Simulation summary

[PBE] ordered In₀.₂₅Ga₀.₇₅As₀.₅P₀.₅ (space group Pm, no. 6) (remark: doubtful: it includes the strain energy of another functional's geometry): formation energy from the elements = -0.3 eV/atom
[PBE] CuAgGa₂O₄ (space group P3m1, no. 156), SL with (m, n) = (1, 1) (remark: doubtful: it includes the strain energy of another functional's geometry): formation energy from the elements = -0.9 eV/atom
[rVV10] HfZrV2Si2Ge2 (space group Pmm2), 1 + 1 superlattice (remark: doubtful: it includes the strain energy of another functional's geometry): formation energy from the elements = -0.2 eV/atom
[PET-OMAD-S+D3(BJ) (machine-learned potential)] ordered Na₀.₅Li₀.₅Se (space group P6₃/mmc, no. 194): formation energy from the elements = -0.8 eV/atom